Simulation summary

When the (001) surface of CaCu3Mn2Ru2O12 (C2/m) is calculated with DFT-r2SCAN, the r2SCAN-calculated adsorption energy E_ads for H2O is -1.49 eV, the r2SCAN-calculated adsorption energy E_ads for NH3 is -1.89 eV and the ΔEad(H2O) − ΔEad(NH3) from DFT with r²SCAN is 0.402 eV. In experiments on Sr3Al2O6 (Pa-3), the band gap is 6.3 eV. When rhombohedral Sr3Al2O6 (tristrontium aluminate) (R3) is calculated with DFT-HSE06, the calculated smallest direct gap is 5.15 eV. We ran DFT-r2SCAN on tetragonal Pa5Sc3 (P4/mmm) and found that its crystallographic density Dx is 10.82 g/cm3, its decomposition energy (negative if stable) is 69 meV per atom, its cohesive energy Ec is 5.43 eV atom⁻¹ and its electronic density of states at the Fermi level N(EF) is 1.73 per eV per atom. When the (111) surface of cubic Ni3CdN (Pm-3m) (no spin) is calculated with DFT (LDA), the specific surface energy is 1.90 J/m^2. We ran DFT-r2SCAN on the (111) surface of cubic Zr3Al (Pm-3m) (remark: on (111), next to Zr) and found that its dissociation barrier of adsorbed H2O (r2SCAN) is 0.15 eV and its r2SCAN saddle-point energy for H2O dissociation is -0.7 eV. We ran DFT-PBEsol on β-uranium disilicide (P6/mmm) and found that its maximum local magnetic moment is 1.48 μ_B, its Js is 0.00 T, its absolute DOS spin polarization at EF is 0.00 % and its energy of the lowest non-ferromagnetic order relative to the ferromagnetic state is -12 meV per magnetic atom. When NaSc3Se4 (R-3m) is calculated with r2SCAN+rVV10, the formation energy per atom is -1.84 eV atom⁻¹. We ran DFT-r2SCAN on orthorhombic Cr3Rh5 (Amm2) and found that its calculated VBM–CBM gap is 0.00 eV. We ran r2SCAN+rVV10 on LiPtSb2 (P-3m1) and found that its shear modulus is 26 GPa and its elastic modulus is 66 GPa. When rhombohedral Ti4CH3 (R-3m) is calculated with DFT-r2SCAN, the shear modulus is 65 GPa and the elastic modulus is 173 GPa. We ran RPBE on the (101) surface of orthorhombic PdSnSe2 (Pmn2_1) and found that its specific surface energy is 0.11 J/m^2. In experiments on Mo2N (phase not stated), the work function is 5.33 eV. We ran r2SCAN+rVV10 on the (001) surface of tetragonal Mo2N (dimolybdenum nitride) (I4_1/amd) and found that its E_vac − EF is 3.81 eV. When orthorhombic Sr2Ga3Ge (Fmmm) is calculated with DFT-r2SCAN, the cell volume per atom is 25.2 A^3/atom. When tetragonal CuRhSnS4 (P4_122) is calculated with DFT-HSE06, the magnetic moment per atom is 0.00 μB per atom. We ran DFT-PBEsol on In2GeSe (I-42d) and found that its magnetic moment per atom is 0.00 μB per atom. When orthorhombic Ca2Zn5Ge (Cmcm) is calculated with r2SCAN+rVV10, the cell volume per atom is 18.9 A^3/atom. When the (131) surface of monoclinic Zr6N5 (C2/m) is calculated with the study of adsorption in HSE06+D4 (starting from r2SCAN's structures), the HSE06-D4 Ead of H is -0.74 eV, the HSE06-D4 Ead of Cl is -2.57 eV and the HSE06-D4 adsorption energy of H relative to that of Cl is 1.82 eV. We ran DFT-r2SCAN on tetragonal Mn2Fe3Ge (I4_1/amd) and found that its cell volume per atom is 12.7 A^3/atom. We ran DD-RSH-CAM, as a correction to r2SCAN on the (100) surface of tetragonal BeCdSi2As4 (I-4) and found that its DD-RSH-CAM electron affinity is 3.52 eV and its DD-RSH-CAM ionization potential of the most stable surface is 5.31 eV. We ran r2SCAN+rVV10 on ZnGaGeAs3 (Cm) and found that its magnetic moment per atom is 0.00 μB per atom. When trigonal Sc2In4O9 (P-3c1) is calculated with r2SCAN+U, the magnetic moment per atom is 0.00 μB per atom. We ran DFT-r2SCAN on hexagonal Nb5Ge3C (P6_3/mcm) and found that its crystallographic density Dx is 8.36 g/cm3, its decomposition energy (negative if stable) is -10 meV per atom, its cohesive energy Ec is 6.32 eV atom⁻¹ and its electronic density of states at the Fermi level N(EF) is 0.38 per eV per atom. We ran r2SCAN+rVV10 on monoclinic Zn2Ge2SbP3 (C2) and found that its formation energy per atom is -0.18 eV atom⁻¹. We ran learned potential, on a structure that it relaxed and DFT didn't on the (10-2) surface of monoclinic BiSb3Se6 (P2_1/m) (slab: large) and found that its ML-potential ΔE_ads(CO) on the ML-relaxed, not DFT-relaxed, structure is -0.15 eV. We ran DFT-r2SCAN on Gd3GaO6 (Cmc21) and found that its calculated VBM–CBM gap is 4.14 eV. We ran DFT-r2SCAN on L12 hafnium trialuminide and found that its K0 is 114 GPa. We ran DFT-r2SCAN on the (110) surface of monoclinic Ag24NbSb7S32 (Cm) and found that its specific surface energy is 0.18 J/m^2. We ran r2SCAN+rVV10 on the (210) surface of orthorhombic MgB4 (magnesium tetraboride) (Pnma) (remark: about 1.6 eV less on a face of like energy) and found that its electron affinity at the semilocal level is 3.38 eV and its depth of the valence band maximum below the vacuum level in semilocal DFT is 3.82 eV. When LaNi5In (P63/mmc) is calculated with DFT-r2SCAN, the shear modulus is 49 GPa and the elastic modulus is 130 GPa. When triclinic Pr17Dy6InO36 (P1) (start: HSE06) is calculated with GW (G₀W₀@HSE06) (remark: 4f levels left out), the calculated VBM–CBM gap is 5.84 eV. When cubic Ge3P4 (P-43m) is calculated with r2SCAN+rVV10, the magnetic moment per atom is 0.00 μB per atom. We ran DFT-HSE06 on monoclinic LuBi8In3Nb4O28 (P2/m) and found that its calculated VBM–CBM gap is 3.11 eV.